Simulation summary

r2SCAN+U predicts that Cu₂Ni₅O₈ (I4/m, #87) has a mass density of 6.28 g cm⁻³ and a signed distance to the hull of all other phases (positive above) of 27 meV per atom. r2SCAN+rVV10 gives BiNbSb2Te6 (P1) a mass density of 6.73 g cm⁻³, a signed distance to the hull of all other phases (positive above) of 33 meV per atom, an E_coh of 3.25 eV/atom and a total DOS at the Fermi energy of 0.11 per eV per atom. r2SCAN predicts that As₈CoFeRu₂ (P2/m, #10) has a mass density of 7.88 g cm⁻³, a signed distance to the hull of all other phases (positive above) of 10 meV per atom, an E_coh of 4.07 eV/atom and a total DOS at the Fermi energy of 0.06 per eV per atom. r2SCAN predicts that NaLuGe (Pnma) has a mass density of 5.91 g cm⁻³, a signed distance to the hull of all other phases (positive above) of 101 meV per atom and an E_coh of 3.57 eV/atom. r2SCAN+U+rVV10 predicts that BiCo₂GaO₅ (P2₁/c, #14) has a mass density of 7.91 g cm⁻³. r2SCAN+U gives LiNbO3-type lead nickelate a mass density of 8.81 g cm⁻³ and a signed distance to the hull of all other phases (positive above) of -19 meV per atom. r2SCAN predicts that O₆Ru₂Zr (P4₂/mnm, #136) has a mass density of 6.32 g cm⁻³, a signed distance to the hull of all other phases (positive above) of 88 meV per atom and an E_coh of 5.88 eV/atom. As measured, FeSe2 (Pnnm) has a density of 7.21 g/cm³ (ferroselite). PBEsol gives marcasite-type iron diselenide (Pnnm, #58) a mass density of 7.45 g cm⁻³ and a signed distance to the hull of all other phases (positive above) of -136 meV per atom. r2SCAN predicts that AgCuO₂ (C2/m, #12) has a mass density of 7.03 g cm⁻³, a signed distance to the hull of all other phases (positive above) of 28 meV per atom, an E_coh of 3.59 eV/atom and a total DOS at the Fermi energy of 0.15 per eV per atom. r2SCAN predicts that TiTaCr (C2) has a mass density of 9.62 g cm⁻³, a signed distance to the hull of all other phases (positive above) of 52 meV per atom, an E_coh of 5.33 eV/atom and a total DOS at the Fermi energy of 0.74 per eV per atom. r2SCAN+rVV10 gives AlAu₆P₃ (P2₁/c, #14) a mass density of 11.75 g cm⁻³, a signed distance to the hull of all other phases (positive above) of 54 meV per atom, an E_coh of 3.87 eV/atom and a total DOS at the Fermi energy of 0.22 per eV per atom. r2SCAN gives NbF (C2/m) a mass density of 5.46 g cm⁻³, a signed distance to the hull of all other phases (positive above) of 72 meV per atom, an E_coh of 5.70 eV/atom and a total DOS at the Fermi energy of 0.43 per eV per atom. r2SCAN predicts that N₄SiZr₂ (P4̄m2, #115) has a mass density of 5.32 g cm⁻³, a signed distance to the hull of all other phases (positive above) of 164 meV per atom, an E_coh of 6.50 eV/atom and a total DOS at the Fermi energy of 0.26 per eV per atom. Experiment gives MnScO3 (P63cm) a density of 4350 kg/m³. r2SCAN+U gives MnScO3 (P63cm) a mass density of 4.47 g cm⁻³. r2SCAN gives Mn2Ni3Si3 (P21/m) a mass density of 6.43 g cm⁻³, a signed distance to the hull of all other phases (positive above) of 53 meV per atom, an E_coh of 4.76 eV/atom and a total DOS at the Fermi energy of 0.24 per eV per atom. r2SCAN gives CaMnN₃Ti (Pmmn, #59) a mass density of 4.43 g cm⁻³, a signed distance to the hull of all other phases (positive above) of 1 meV per atom and an E_coh of 5.35 eV/atom. r2SCAN+rVV10 predicts that Pb₄Po₃Sr₁₂Te₁₃ (R3m, #160) has a mass density of 5.85 g cm⁻³, a signed distance to the hull of all other phases (positive above) of 22 meV per atom and an E_coh of 3.95 eV/atom. r2SCAN+rVV10 predicts that BiGaZrO5 (P21/c) has a mass density of 7.32 g cm⁻³, a signed distance to the hull of all other phases (positive above) of 17 meV per atom and an E_coh of 5.73 eV/atom. Experimentally, As2Te3 (C2/m) has a density of 6.25 g/cm³ (monoclinic) and a cohesive energy of 2.64 eV per atom (heats of formation). r2SCAN+rVV10 gives α-arsenic telluride (C2/m, #12) a mass density of 6.04 g cm⁻³, a signed distance to the hull of all other phases (positive above) of -7 meV per atom and an E_coh of 2.73 eV/atom. r2SCAN predicts that Fe₂GaGe₂La₂Si (P1, #1) has a mass density of 6.64 g cm⁻³, an E_coh of 4.65 eV/atom and a total DOS at the Fermi energy of 0.434 per eV per atom. r2SCAN+rVV10 gives As₈Ga₆HgSi (F4̄3m, #216) a mass density of 5.60 g cm⁻³, a signed distance to the hull of all other phases (positive above) of 71 meV per atom, an E_coh of 3.29 eV/atom and a total DOS at the Fermi energy of 0.02 per eV per atom. r2SCAN gives Sc₂SiTi (P4/nmm, #129) a mass density of 3.40 g cm⁻³, a signed distance to the hull of all other phases (positive above) of 51 meV per atom, an E_coh of 4.86 eV/atom and a total DOS at the Fermi energy of 0.84 per eV per atom. r2SCAN+rVV10 gives Bi₃Pd₃Y (Cmc2₁, #36) a mass density of 10.62 g cm⁻³, a signed distance to the hull of all other phases (positive above) of 68 meV per atom, an E_coh of 4.18 eV/atom and a total DOS at the Fermi energy of 0.23 per eV per atom. r2SCAN+rVV10 predicts that Ru2O3(SO3) (P21) has a mass density of 5.20 g cm⁻³, a signed distance to the hull of all other phases (positive above) of 129 meV per atom, an E_coh of 4.83 eV/atom and a total DOS at the Fermi energy of 0.35 per eV per atom.